{"compound": "LaAuPdIn", "space_group": "R3m", "method": "LAK", "density of states within about 0.2 eV of the Fermi energy [states/eV per atom]": 0.605, "average band velocity magnitude at E_F [10⁵ m/s]": 5.343}
{"compound": "CsK₃Au₂P₂", "space_group": "Pm, monoclinic", "method": "DFT (PBEsol)", "remark": "doubtful", "low-frequency dielectric constant": 14}
{"compound": "Sr₃GaO", "space_group": "Pm-3m, cubic", "method": "optB88-vdW", "ΔE_f [eV per atom]": -1.4}
{"compound": "Hf2GaN", "space_group": "P63/mmc", "system": "+1.5% uniaxial strain along [1-100], other dimensions held", "method": "HISS", "E(ε) − E(0) [meV per atom]": 3.528, "uniaxial normal stress (compression negative) [GPa]": 4.813}
{"compound": "In₄SbPBi₂", "space_group": "I-4, tetragonal", "system": "+2% (001) biaxial strain", "method": "r2SCAN meta-GGA", "remark": "without LO-TO splitting", "top zone-centre optical mode [1/cm]": 279}
{"compound": "rock-salt CsF", "space_group": "Fm-3m", "system": "+1.6% uniaxial strain along [001], other dimensions held", "method": "r2SCAN meta-GGA", "mean NN distance [Å]": 3.007, "shortest F nearest-neighbour distance [Å]": 3.007, "distance from F to its farthest first-shell neighbor [Å]": 3.055}
{"compound": "Sn₂O₃", "space_group": "C2/m, monoclinic", "system": "+1% (001) biaxial strain", "method": "GW (G0W0@PBEsol)", "calculated minimum direct band gap [eV]": 3.029}
{"compound": "TiWGe₂Si₂", "space_group": "F222, orthorhombic", "method": "BEEF-vdW", "mean atomic volume [A^3/atom]": 15}
{"compound": "CaAl₂C₂", "space_group": "P-3m1, trigonal", "method": "r2SCAN meta-GGA", "Debye temperature (elastic) [K]": 868.5}
{"compound": "Ba₄AgAu₃Sb₄", "space_group": "C2, monoclinic", "method": "r2SCAN meta-GGA", "volumetric mass density [g cm⁻³]": 7.620, "mean NN distance [Å]": 3.045, "cell length a [Å]": 6.751, "unit cell dimension b [Å]": 16.59, "unit-cell edge length c [Å]": 6.751, "lattice angle β of the conventional cell [degrees]": 90.20}
{"compound": "Ga₇AlP₈", "space_group": "R3m, rhombohedral", "method": "r²SCANh", "calculated energy band gap [eV]": 2.3}
{"compound": "TiIr₇", "space_group": "Fm-3m, cubic", "method": "HSE06 hybrid DFT", "remark": "without LO-TO splitting", "top zone-centre optical mode [1/cm]": 219}